Computed values

Indium incorporated on the carbon sublattice (InC) in 4H-SiC (4H phase, h site of the C sublattice, +2 charge state, spin moment 3 μ<sub>B</sub>) was studied in DFT-PBEsol (remark: its small supercell probably lowers the symmetry; from a small supercell, whose images affect the defect strongly), where its separation between the indium atom and each of its 4 nearest silicon atoms equals 2.35 Å and its force constant k of the In–Si stretch (4 nearest Si atoms) equals 11.9 eV/Å².